Simulation summary

The reaction [C2F3O2]* + Mo(CO)6 → [C2F3O2]Mo(CO)5* + CO at a full inhibitor layer of CF3COOH (bound by CF3COOH + OH* → C2O2F3* + H2O; 3.4 per nm²), less one molecule per cell, on amorphous SiO2 with 4.1 OH per nm² (1.45 nm² cell, gas at 10 Pa) was studied in transition-state theory on optB88-vdW//r2SCAN+rVV10 (remark: not checked against measurements; an unconfirmed saddle; one patch of a glass that a learned potential made; the slab has a lower form; with estimated vibrations), where its log k (base 10, k in s⁻¹) for the surface reaction from the adsorbed state at 250 °C equals -1.3.